At the rev-vdW-DF2 level, an adsorbed layer of CHC on Si-terminated TaSi₂(101̄2) (lateral cell area: 1.53 nm²) shows a Φ at 4.6 adsorbates per nm² of 4.31 eV and a mean atoms-in-molecules (Bader) net charge per adsorbate at 4.6 per square nanometre of -2.21 e.
At the rev-vdW-DF2 level, HfN(100) slab with Hf/N termination and a NH adsorbate layer (lateral cell area: 1.03 nm²) (remark: at best metastable in rev-vdW-DF2; the program warned about an electronic state; may be far too high, as forms that rebuild the surface were set aside) shows a Φ at 5.8 adsorbates per nm² of 4.37 eV and a mean atoms-in-molecules (Bader) net charge per adsorbate at 5.8 per square nanometre of -1.05 e.
According to rev-vdW-DF2, an adlayer of atomic O on Ir(111) (1.03 nm² cell) has a Φ at 1.0 adsorbates per nm² of 5.81 eV, a mean atoms-in-molecules (Bader) net charge per adsorbate at 1.0 per square nanometre of -0.77 e, a Φ at 3.9 adsorbates per nm² of 6.01 eV, a mean atoms-in-molecules (Bader) net charge per adsorbate at 3.9 per square nanometre of -0.76 e, a Φ at 5.8 adsorbates per nm² of 6.13 eV and a mean atoms-in-molecules (Bader) net charge per adsorbate at 5.8 per square nanometre of -0.75 e.
According to r2SCAN+rVV10, single Co atom on freestanding pristine monolayer TiS₂ in the 1T phase (adsorption site, 48-atom periodic sheet) has a work function on the side with the atom of 5.44 eV.
According to r2SCAN, a freestanding nanowire (growth direction [100], diameter 0.48 nm) of AlMo₃ [Pm3̄n, No. 223] (Al₂Mo₄ per period, 6 atoms in total) (remark: this method missed its lab check on elements' work functions) has an electron work function of 3.91 eV.
At the RPBE on rescaled r2SCAN geometries level, a freestanding nanowire (growth direction [111], diameter 0.75 nm) of AlPt [P2₁3, No. 198] (Al₁₃Pt₁₃ per period, 26 atoms in total) (remark: this method missed its lab check on elements' work functions; partly reconstructed from the ideal cut) shows an electron work function of 4.34 eV.
At the PBEsol on rescaled r2SCAN geometries level, a free-standing 0.44 nm diameter [100] nanowire of NbAs [I41md] (3 atoms per repeat, as NbAs2) (remark: this method missed its lab check on elements' work functions) shows an electron work function of 4.31 eV.
At the rev-vdW-DF2//r2SCAN+rVV10 level, S adsorbed on clean Mo(100), coverage 10.1 nm⁻² (A = 0.79 nm² per surface cell) (remark: r2SCAN+rVV10 missed its lab check on level shifts; r2SCAN+rVV10's magnetism here may be an artefact) shows a φ of 4.83 eV and a ΔWF vs. unmodified surface of 0.47 eV.
According to rev-vdW-DF2, an adlayer of cymene on Ru(0001) (1.59 nm² cell, cymene: p-cymene) has a Φ at 0.6 adsorbates per nm² of 4.25 eV, a mean atoms-in-molecules (Bader) net charge per adsorbate at 0.6 per square nanometre of -0.31 e, a Φ at 1.3 adsorbates per nm² of 3.63 eV, a mean atoms-in-molecules (Bader) net charge per adsorbate at 1.3 per square nanometre of -0.42 e, a Φ at 1.9 adsorbates per nm² of 3.29 eV and a mean atoms-in-molecules (Bader) net charge per adsorbate at 1.9 per square nanometre of -0.52 e.
At the r2SCAN+rVV10 level, NiSi(010) (Pnma, b < a and b < c) with 0.9 I atoms per nm² adsorbed on the clean surface (A = 1.13 nm² per surface cell) (remark: the starting surface has a lower form) shows a φ of 4.91 eV and a ΔWF vs. unmodified surface of 0.12 eV.
At the r2SCAN+rVV10 level, pseudomorphic Ni/TiC(100) with a clean substrate surface (overlayer coverage Θ = 1 monolayer) shows an E_vac − E_F of 3.90 eV, a shortest distance between the first layer and substrate C atoms of 1.81 Å, a Bader atomic charge averaged over the first layer of -0.09 e, an absolute Hirshfeld spin moment per atom of the top layer of 0.43 Bohr magnetons and a top-layer d-band center, ε_d − E_F of -1.38 eV.
At the rev-vdW-DF2 level, BH(ads) on Rh(211) (lateral cell area: 1.07 nm²) (remark: lies above a mixture of thinner and denser layers in rev-vdW-DF2) shows a Φ at 15.0 adsorbates per nm² of 5.27 eV and a mean atoms-in-molecules (Bader) net charge per adsorbate at 15.0 per square nanometre of 0.16 e.
According to r2SCAN+rVV10, Zn on Pd(100) in pseudomorphic registry (overlayer coverage Θ = 1 monolayer) (remark: the slab's magnetism may be an artefact) has an E_vac − E_F of 3.91 eV, a shortest distance between the first layer and substrate Pd atoms of 2.53 Å, a Bader atomic charge averaged over the first layer of 0.29 e and an absolute Hirshfeld spin moment per atom of the top layer of 0.00 Bohr magnetons.
According to r2SCAN+rVV10, Hf on Ti(0001) in pseudomorphic registry (2 atomic layers thick) (remark: the slab's magnetism may be an artefact) has an E_vac − E_F of 4.65 eV, a shortest distance between the first layer and substrate Ti atoms of 3.03 Å, an absolute Hirshfeld spin moment per atom of the top layer of 0.49 Bohr magnetons and a top-layer d-band center, ε_d − E_F of 1.71 eV.
At the rev-vdW-DF2 level, F/ε-TaN(101̄1) (atomic adlayer, N-terminated substrate) (lateral cell area: 1.12 nm²) (remark: the surface itself rearranges; may be far too high, as forms that rebuild the surface were set aside) shows a Φ at 17.9 adsorbates per nm² of 5.97 eV and a mean atoms-in-molecules (Bader) net charge per adsorbate at 17.9 per square nanometre of -0.68 e.
At the PBEsol on rescaled r2SCAN geometries level, a free-standing 0.44 nm diameter [2-1-10] nanowire of Os [P63/mmc] (3 atoms per repeat) (remark: this method missed its lab check on elements' work functions) shows an electron work function of 4.77 eV.
At the RPBE on rescaled r2SCAN geometries level, an unsupported 0.99-nm-thick nanosheet with (110) faces, made of copper dialuminide [I4/mcm, No. 140] (atomic layers: 9, termination: Al on both faces, as-cut spacing to next Al layer: 1.35 Å) (remark: this method missed its lab check on elements' work functions) shows an electron work function of 4.33 eV.
At the rev-vdW-DF2//r2SCAN+rVV10 level, O adsorbed on clean Cu(110), coverage 5.6 nm⁻² (A = 0.72 nm² per surface cell) (remark: a rebuilt layer, which a real surface needn't reach; r2SCAN+rVV10 missed its lab check on level shifts) shows a φ of 4.93 eV and a ΔWF vs. unmodified surface of 0.21 eV.
At the r2SCAN level, a freestanding nanowire (growth direction [100], diameter 0.62 nm) of iridium monosilicide [Pnma, No. 62] (Ir₆Si₆ per period, 12 atoms in total) (remark: this method missed its lab check on elements' work functions; magnetic here, unlike the bulk, perhaps spuriously) shows an electron work function of 4.89 eV.
According to r2SCAN+rVV10, Ni on Co(0001) in pseudomorphic registry (overlayer coverage Θ = 1 monolayer) has an E_vac − E_F of 4.77 eV, a shortest distance between the first layer and substrate Co atoms of 2.44 Å, a Bader atomic charge averaged over the first layer of -0.09 e, an absolute Hirshfeld spin moment per atom of the top layer of 0.82 Bohr magnetons and a top-layer d-band center, ε_d − E_F of -1.92 eV.
At the rev-vdW-DF2 level, an adsorbed layer of CH₃O on Si-terminated Mo₃Si(110) (lateral cell area: 1.35 nm²) shows a Φ at 0.7 adsorbates per nm² of 4.63 eV, a mean atoms-in-molecules (Bader) net charge per adsorbate at 0.7 per square nanometre of -0.80 e, a Φ at 3.0 adsorbates per nm² of 3.97 eV, a mean atoms-in-molecules (Bader) net charge per adsorbate at 3.0 per square nanometre of -0.80 e, a Φ at 5.9 adsorbates per nm² of 3.63 eV and a mean atoms-in-molecules (Bader) net charge per adsorbate at 5.9 per square nanometre of -0.80 e.
At the RPBE//r2SCAN+rVV10 level, initially bare TiN(100), after replacing 5.6 N per nm² by 3 F each (A = 0.71 nm² per surface cell) (remark: a rebuilt layer, which a real surface needn't reach) shows a φ of 5.23 eV and a ΔWF vs. unmodified surface of 2.60 eV.
At the PBEsol on rescaled r2SCAN geometries level, a freestanding nanowire (growth direction [110], diameter 1.33 nm) of elemental tantalum [Im3̄m, No. 229] (36-atom repeat unit) (remark: this method missed its lab check on elements' work functions) shows an electron work function of 3.88 eV.
According to RPBE on rescaled PBEsol geometries, an unsupported 0.39-nm-thick nanosheet with (100) faces, made of platinum [Fm3̄m, No. 225] (2 monolayers) (remark: this method missed its lab check on elements' work functions) has an electron work function of 5.56 eV.
At the rev-vdW-DF2 level, the Si-terminated ZrSi₂(021) surface with an adsorbed layer of atomic hydrogen (lattice constants c < a < b) (lateral cell area: 0.92 nm²) shows a Φ at 8.7 adsorbates per nm² of 4.49 eV, a mean atoms-in-molecules (Bader) net charge per adsorbate at 8.7 per square nanometre of -0.62 e, a Φ at 13.1 adsorbates per nm² of 4.51 eV, a mean atoms-in-molecules (Bader) net charge per adsorbate at 13.1 per square nanometre of -0.62 e, a Φ at 17.5 adsorbates per nm² of 4.39 eV and a mean atoms-in-molecules (Bader) net charge per adsorbate at 17.5 per square nanometre of -0.61 e.
At the r2SCAN+rVV10 level, W on Ag(111) in pseudomorphic registry (overlayer coverage Θ = 1 monolayer) shows an E_vac − E_F of 5.85 eV, a shortest distance between the first layer and substrate Ag atoms of 2.87 Å, a Bader atomic charge averaged over the first layer of 0.14 e, an absolute Hirshfeld spin moment per atom of the top layer of 0.00 Bohr magnetons and a top-layer d-band center, ε_d − E_F of 0.16 eV.
At the r2SCAN+rVV10 level, free-standing graphene with a single C vacancy, at 2% biaxial tension (simulation cell: periodic layer of 71 atoms) shows a work function of 4.54 eV.
At the r2SCAN level, a free-standing 0.98 nm diameter [110] nanowire of IrAl [Pm-3m] (24 atoms per repeat, as Al12Ir12) (remark: this method missed its lab check on elements' work functions) shows an electron work function of 4.50 eV.
According to rev-vdW-DF2, an adlayer of SiH on silicon-terminated RhSi (011) of MnP prototype (lattice constants b < a < c) (lateral cell area: 1.58 nm²) (remark: at best metastable in rev-vdW-DF2) has a Φ at 13.9 adsorbates per nm² of 4.44 eV and a mean atoms-in-molecules (Bader) net charge per adsorbate at 13.9 per square nanometre of 0.13 e.
According to rev-vdW-DF2, an adlayer of CH on Co(0001) (0.85 nm² cell) has a Φ at 18.8 adsorbates per nm² of 3.35 eV and a mean atoms-in-molecules (Bader) net charge per adsorbate at 18.8 per square nanometre of -0.33 e.
At the r2SCAN+rVV10 level, Ir on Os(0001) in pseudomorphic registry (2 atomic layers thick) shows an E_vac − E_F of 5.60 eV, a shortest distance between the first layer and substrate Os atoms of 2.68 Å, a Bader atomic charge averaged over the first layer of -0.01 e, an absolute Hirshfeld spin moment per atom of the top layer of 0.00 Bohr magnetons and a top-layer d-band center, ε_d − E_F of -2.13 eV.
According to r2SCAN, an unsupported 0.78-nm-thick nanosheet with (001) faces, made of moly disilicide [I4/mmm, No. 139] (6-atomic-layer slab, Si-terminated on both sides, unrelaxed spacing of 1.29 Å to the subsurface Mo layer) (remark: this method missed its lab check on elements' work functions) has an electron work function of 4.59 eV.